Calculated properties

* α-cristobalite SiO2(101) with 4.9 single silanols per nm², reaction O-SiH2I* + H2O → O-SiH2(OH)* + HI (co-reactant's ligand exchange; following O-H* + SiH2I2 → O-SiH2I* + HI; the grafted Si is bonded to one O of the surface), 1.63 nm² cell: rev-vdW-DF2//r²SCAN+rVV10 (remark: not checked against measurements) precursor-state adsorption energy before reaction (negative = bound) -0.69 eV, reaction energy ΔE, separated reactants → separated products -0.45 eV, ΔE_rxn from the separated reactants to the adsorbed products, prior to desorption -0.70 eV, desorption energy of the volatile product 0.26 eV
* H-terminated Si(100)-(2×1) with one H per dimer atom, reaction Si-H* + HfCl4 → Si-HfCl3* + HCl (ligand exchange on a hydrogen-ended surface), 1.18 nm² simulation cell: rev-vdW-DF2//r²SCAN+rVV10 (remark: not checked against measurements) precursor-state adsorption energy before reaction (negative = bound) -0.42 eV, reaction energy ΔE, separated reactants → separated products 1.35 eV, ΔE_rxn from the separated reactants to the adsorbed products, prior to desorption 1.01 eV, desorption energy of the volatile product 0.34 eV